Simulation summary

the Σ3 (11-1)/(-1-15)[1-10] asymmetric tilt grain boundary in rock-salt TiN | LAK + Landauer transport (remark: the same calculation in r2SCAN missed its lab check on pure metals' clean boundaries; a lower structure may exist) | resistance-area product: 1.83 fΩ m² | mean electron reflection probability for incidence from the (11$\bar{1}$) grain: 71.3 % | mean electron reflection probability for incidence from the ($\bar{1}$$\bar{1}$5) grain: 67.9 % | area-normalized Landauer conductance: 0.3805 ×10¹⁵ S/m²
Si$_{2}$H$_{6}$* → SiH$_{3}$SiH$_{2}$* + H* on Rh(111) already carrying 4.0 × 10¹⁴ Cl adatoms/cm², 1.01 nm² cell | r²SCAN+rVV10//rev-vdW-DF2 (remark: not checked against measurements; it may split as it lands; a bond is so stretched that an adsorbate may be little more than its pieces; an adsorbed state may be short-lived; the slab's lower magnetic state isn't used) | reaction energy with each species adsorbed separately: -3.77 eV
Y in place of Hf paired with a vacancy of O at the 180° domain wall on (100) in polar orthorhombic (Pca21) Hf0.5Zr0.5O2, with the tetragonal pattern kept and the polar layers in register, cations ordered in planes that alternate along c, charge +1, defect at (0, 0, 0) and (0.25, -0.25, -0.25) of the non-polar parent's cell, 3-fold O site, one defect per 51 Å² of wall | HSE06 on r²SCAN+rVV10 geometries (remark: not checked against measurements; the wall slides freely from some places; the fixed cell favours places midway through a step; the wall is held partway through a step, so it depends on the defects' spacing; uncorrected for its images' field, which can attract the wall) | E$_{b}$ to the domain wall (positive if attractive): 0.481 eV
RuCl4 adsorbed on Ru(0001) | optB88-vdW//rev-vdW-DF2 (remark: the same calculation in rev-vdW-DF2 missed its lab check on binding energies) | harmonic free energy of adsorption at 10 Pa and 200 °C: -4.60 eV | harmonic free energy of adsorption at 10 Pa and 300 °C: -4.32 eV | harmonic free energy of adsorption at 10 Pa and 400 °C: -4.03 eV
F-transfer step from adsorbed SiF(CH$_{3}$)$_{3}$ to the Ir(111) surface, SiF(CH$_{3}$)$_{3}$* → Si(CH$_{3}$)$_{3}$* + F* | RPBE//rev-vdW-DF2 (remark: the reactant is unbound in this method, so this means little) | forward barrier E$_{a}$,fwd, referenced to the adsorbed reactant: 1.67 eV
isolated Sc⁰–Nb⁰ atom pair, lowest electronic state found, relative to the separate atoms | scalar-relativistic PBE0 (remark: not checked against measurements) | interaction energy ΔE$_{int}$ at 0.6 Å: 860.4 eV | interaction energy ΔE$_{int}$ at 0.7 Å: 516.8 eV | interaction energy ΔE$_{int}$ at 0.8 Å: 308.7 eV | interaction energy ΔE$_{int}$ at 0.9 Å: 186.3 eV | interaction energy ΔE$_{int}$ at 1 Å: 116.8 eV | interaction energy ΔE$_{int}$ at 1.1 Å: 73.31 eV
C (carbon) (Fd$\bar{3}$m, cubic), V$_{\mathrm{C}}$–Ge$_{\mathrm{C}}$ pair, in its lowest form at each charge | DD-r²SCAN | Ω$_{rel}$ at q = 0: 5.2 Å^3 | slope of the defect formation energy versus biaxial strain in the (001) plane (tensile positive) for charge state 0: -272 meV/% | strain derivative of the defect formation energy for uniaxial stress along [110] (tensile strain positive), charge state 0, minimum over defect orientations: -284 meV/% | dE_f/dε for uniaxial stress ∥ [110] (ε > 0 in tension, q = 0, max. over orientations): 14 meV/%
reaction Pt(CH2)(CH3)(cod)* → Pt(CH3)(cod)* + CH2* on Si-terminated PtSi(011) (axes b < a < c), cod: 1,5-cyclooctadiene | r²SCAN+rVV10//rev-vdW-DF2 (remark: this method puts whole depositions too far uphill) | reaction energy with each species adsorbed separately: 0.31 eV
aqueous [Ru(NH3)2(H2O)4]²⁺, octahedral, singlet | ωB97M-V/SMD//B3LYP-D4 with no outer waters | intrinsic atomic orbital (IAO) charge of the Ru atom: 0.85 e | ⟨q$_{IAO}$(NH3)⟩ per ligand: 0.26 e | ⟨q$_{IAO}$⟩ of the H₂O ligands: 0.16 e | IAO charge on the most positive H: 0.434 e
electron-impact cracking of P(NH$_{2}$)$_{2}$ gas to P(NH$_{2}$)⁺ + NH$_{2}$ + 2e⁻ | r²SCAN-D4//ωB97X-D3(BJ) (remark: not checked against measurements) | 0 K thermochemical threshold energy: 10.76 eV
H-terminated GaN(0001), reaction In(CH3)3(g) + H* → In(CH3)2* + CH4(g) (exchange with a surface group; the molecule's C atom bonds to the surface group's H atom, and the rest of the molecule stays on the surface) at a surface Ga atom, H on three top atoms in four, 1.05 nm² cell | r²SCAN+rVV10 (remark: other bonds change too) | ZPE(TS) − ZPE(initial state of the path): -0.10 eV | ZPE correction to the transition state energy, referenced to the separated reactants: 0.00 eV
(0001)-oriented β-Si$_{3}$N$_{4}$ with surface concentrations of 6.0 × 10¹⁴ NH$_{2}$/cm² and 6.0 × 10¹⁴ NH/cm², Cl atom (bonded to 3 F, and to N of the surface) of intact adsorbed ClF3, coverage 0.67 per nm² | r²SCAN on r²SCAN+rVV10 geometries (remark: at best metastable, as a reacted form is lower; less sure, as electrons probably drifted into a level that the hole pulls down) | final-state partial charge on Cl from Bader analysis, including the charge of the core hole: 1.01 e | screening electrons gained by the adsorbate with the core hole (Bader count, which overstates charge transfer): 0.56
aqueous conversion of [Bi(NH2OH)(H2O)7]³⁺ (dodecahedral, singlet, ligand bound by 1 O on N, protonated at amine N) to [Bi(NH2OH)(H2O)8]³⁺ (tricapped trigonal prismatic, singlet, ligand bound by 1 amine N, protonated at O on N), balanced by liquid water; ligand, in any protonation state: hydroxylamine | PBE0-D3(BJ)/SMD//B3LYP-D4 with no outer waters (remark: not checked against measurements) | standard ΔG at 25 °C: 26.2 kJ/mol
reaction H2* → 2 H* on Ni-terminated δ-Ni2Si(100) (axes b < a < c) | harmonic transition-state theory on r²SCAN+rVV10//rev-vdW-DF2 (remark: the same calculation in rev-vdW-DF2 missed its lab check on barriers) | lg(k$_{fwd}$/s⁻¹) at 200 °C: 9.6 | lg(k$_{fwd}$/s⁻¹) at 300 °C: 10.2 | lg(k$_{fwd}$/s⁻¹) at 400 °C: 10.7 | log10(k$_{rev}$/s⁻¹) at 300 °C, per site at unit coverages: 10.4 | log₁₀ of the surface reaction probability per collision from the gas phase at 300 °C: 0.0
gas-phase reaction ReCp(CO)2(CNMe) → ReCp(CO)2 + CNMe, CNMe: methyl isocyanide | ωB97M(2)//PBE0-D3(BJ) (remark: not checked against measurements) | DH_298 (bond dissociation enthalpy): 289.8 kJ/mol
isolated Al atom on substrate-free 1T-HfSe$_{2}$ single layer with a cross-layer Se vacancy pair on nearest-neighbour top and bottom sites | r²SCAN+rVV10 (remark: this method missed its lab check; the empty opening is metastable) | binding energy at the global-minimum site with respect to the free atom, positive if bound: 3.03 eV | ΔE$_{TS}$ for atom permeation, referenced to the gas-phase atom: -2.47 eV | formation energy at the most stable site, referenced to bulk Al: 0.71 eV | energy relative to bulk Al at the transition state for passing through: 1.27 eV | relative energy of the deepest site (zero: adatom on pristine sheet): -0.76 eV | energy at the through-sheet saddle point with respect to an adatom on the defect-free sheet: -0.20 eV
wurtzite Al$_{0.67}$Sc$_{0.33}$N carrying Hf on the cation sublattice at 4.17% site occupancy and C on the anion sublattice at 4.17% site occupancy, stress-free, one quasi-random Al30Sc16Hf2C2N46 cell | r²SCAN+rVV10 | average Bader charge of Al: 2.49 e | average Bader charge of Sc: 1.88 e | average Bader charge of Hf: 2.28 e | average Bader charge of N: -2.26 e | average Bader charge of C: -2.76 e
aminated m-HfO$_{2}$(001) (3.8 μ-NH$_{2}$/nm², 3.8 μ-OH/nm²) + 1.9 adsorbed HCl/nm², 1.05 nm² cell | HSE06//r²SCAN+rVV10 (remark: a rebuilt layer, which a real surface needn't reach; the starting surface has a lower form) | E$_{VBM}$ − E$_{vac}$ of the slab: -5.95 eV | slab E$_{C}$ relative to the vacuum level: -0.75 eV
reaction Ti(N(CH3)2)2Cl2* + H* → Ti(N(CH3)2)2Cl* + HCl* on Al-terminated Al3Ti(110) | rev-vdW-DF2 (remark: this method puts whole depositions too far uphill) | reaction energy with each species adsorbed separately: 1.48 eV
the gas-phase ion-pair formation e⁻ + SiF3(NiPr2) → SiF2(NiPr2)⁺ + F⁻ + e⁻ | B2GP-PLYP-D3(BJ)//ωB97X-D3(BJ) (remark: not checked against measurements) | 0 K thermochemical threshold energy: 10.36 eV
a Si dangling bond (backed by three Si) near the interface of HfSiO4 on Si(001), 0.6 Å into the Si from interface 1, the upper (001) face of Si against HfSiO4, total charge 0, reaction: Si• + HF → Si-F + H | LC-ωPBE + transition-state theory with a kT/h prefactor (remark: one path at one site in one model; the released atom ends up bonded, not free; more than one step, with one saddle converged; not checked against measurements) | log₁₀ of the forward reaction rate (s⁻¹) including zero-point energy at 125 °C: -0.4 | log₁₀ of the forward reaction rate (s⁻¹) including zero-point energy at 400 °C: 5.3 | base-10 logarithm of the reverse rate constant (s⁻¹) including zero-point energy at 125 °C: 5.8 | base-10 logarithm of the reverse rate constant (s⁻¹) including zero-point energy at 400 °C: 9.0
Mg$_{2}$Ir$_{5}$BeB$_{2}$ (P4/mbm, tetragonal), r2SCAN structure | r²SCAN + Boltzmann transport with a constant relaxation time (remark: this method missed its lab check on Hall coefficients for a constant mean free path; may not be converged; so anisotropic that a polycrystal's value can lie far from the mean) | weak-field ordinary Hall coefficient at 295 K with the magnetic field along the a axis: 0.988 ×10⁻¹⁰ m³/C | ordinary Hall resistivity per unit field ρ$_{H}$/B at 295 K for weak B along c (negative for electron-like conduction): 1.57 ×10⁻¹⁰ m³/C | direction-averaged initial slope dρ_H/dB of the ordinary Hall resistivity at 295 K (negative if electron-like): 1.18 ×10⁻¹⁰ m³/C
clean Mo(110) vs. AlN(0001) with 75% of the top-layer Al atoms capped by NH$_{2}$ and the other 25% by NH$_{3}$, initial uptake of MoO2Cl2 after the inhibitor butylphosphonic acid (100 Pa; a full layer wherever it stays), precursor at 10 Pa | transition-state theory on optB88-vdW//r²SCAN+rVV10 (no better than guessing on published processes) (remark: r2SCAN+rVV10 missed its lab check on sticking probabilities; first steps on ideal surfaces, not a film's selectivity; the limits are for a further step that takes 1 s or no time; this approach missed its lab check on selectivity) | lower bound on the base-10 logarithm of the uptake rate on Mo(110) relative to AlN at 250 °C: -24.5 | upper bound on log10 of the uptake-rate ratio, Mo(110) to AlN, at 250 °C: -21.6
the reaction C2H4* → 2 CH2* on W(110) | rev-vdW-DF2 (remark: this method missed its lab check) | forward barrier E$_{a}$,fwd, referenced to the adsorbed reactant: 0.81 eV | transition-state energy relative to the gas-phase reactant: -1.07 eV
amorphous SiO$_{2}$ with 4.1 OH per 100 Å² of surface, reaction [C5H13O2Si]* + Ru(dmbd)(CO)3 → [C5H13O2Si]Ru(dmbd)(CO)2* + CO (Ru(dmbd)(CO)3 = tricarbonyl(2,3-dimethylbutadiene)ruthenium) at a full inhibitor layer of trimethoxy(propyl)silane (bound by Si(nPr)(OMe)3 + H* → SiC5H13O2* + CH4O; 2.8 per nm²), 1.45 nm² cell, gas at 10 Pa | transition-state theory on r²SCAN+rVV10 (remark: not checked against measurements; one patch of a glass that a learned potential made; the slab has a lower form; with estimated vibrations) | log10(r$_{net}$ / s⁻¹) per site at 150 °C, competing reactions neglected: -21.5 | log10(r$_{net}$ / s⁻¹) per site at 250 °C, competing reactions neglected: -18.1 | log10(r$_{net}$ / s⁻¹) per site at 350 °C, competing reactions neglected: -15.7
otherwise H-covered 4H-SiC(000-1) with bilayer steps, reaction SiH2(g) → SiH2* (addition to dangling bonds; the Si atom bridges the two sites) at two neighbouring atoms of a step's edge (bare Si and bare Si), 2.62 nm² cell | RPBE//r²SCAN+rVV10 (remark: not checked against measurements; a structure isn't fully relaxed; its electronic state is in doubt; one of the step's bonds has already formed) | E$_{ads}$ before reaction (negative = bound): -2.08 eV
Si$_{2}$H$_{6}$* → 2 SiH$_{3}$* on (CH$_{3}$)$_{3}$CN-precovered Mo(110) (2.9 (CH$_{3}$)$_{3}$CN/nm²), 1.75 nm² cell | rev-vdW-DF2 (remark: this method missed its lab check on clean surfaces' barriers; an adsorbed state may be short-lived; the path may rise further; only an estimate, as no saddle converged) | E$_{a}$ of the reverse step, with the products adsorbed apart as the reference: 3.95 eV
gaseous Mg(NCO)2⁺, doublet, cation of: bis(isocyanato)magnesium | ωB97X-D3(BJ) | net atomic charge of magnesium in the Hirshfeld scheme: 1.02 e | least positive Hirshfeld charge on one isocyanato ligand: -0.36 e | most positive Hirshfeld charge on one isocyanato ligand: 0.34 e | integrated spin density on the Mg atom (Hirshfeld partitioning): 0.02 | lowest Hirshfeld spin population on one isocyanato ligand: 0.01 | highest Hirshfeld spin population on one isocyanato ligand: 0.97
LaZnGa (P6$_{3}$/mmc, hexagonal), r2SCAN structure | LAK | v$_{F}$ (Fermi-surface average): 5.17 ×10⁵ m/s
In-Ga-Zn oxide (amorphous, 10:1:1 metal atomic ratio), In atom (neighbours O at 2.12, 2.15, 2.21, 2.27, 2.29 and 2.38 Å; nearest metal In at 3.39 Å; 5.1 Å from the defect) at an O vacancy (charge +1; the missing O was bonded to 2 Ga and 1 Zn; nearest metals Ga at 1.8 Å, Ga at 1.9 Å, Zn at 2.1 Å, Ga at 3.2 Å and In at 3.5 Å) | HSE06 on r²SCAN geometries (remark: a learned potential made the glass; it may ionize in a larger cell; this form is never the stable one in HSE06) | integrated s spin density within the atom's PAW sphere: 0.004 electrons | p-projected spin density integrated over the atomic PAW sphere: 0.001 electrons | l = 2 spin population in the atom's PAW augmentation sphere: 0.000 electrons
coplanar Cl_S–V_S defect pair in 2D 2H-MoS$_{2}$ (free-standing monolayer) | rev-vdW-DF2 (remark: such values missed their lab check) | charge-state transition level (+/0) referenced to the VBM: 0.66 eV | charge-state transition level (+/0) under the CBM: 1.07 eV | (+1/0) charge transition level relative to the vacuum level: -5.50 eV | charge-state transition level (0/−) referenced to the VBM: 1.72 eV | charge-state transition level (0/−) under the CBM: 0.01 eV | (0/-1) charge transition level relative to the vacuum level: -4.44 eV
As dangling-bond defect (Ga2In back-bonded) in the near-interface region of the Al$_{2}$O$_{3}$/In$_{0.5}$Ga$_{0.5}$As(110) stack, 0.6 Å into the In0.5Ga0.5As from interface 1, the upper (110) face of In0.5Ga0.5As against Al2O3 | DFT-r2SCAN (remark: one site in one model; shallow levels aren't counted; the defect moves or rebonds away from this site) | q (E$_{VBM}$ ≤ E$_{F}$ ≤ E$_{CBM}$, In$_{0.5}$Ga$_{0.5}$As): -1 e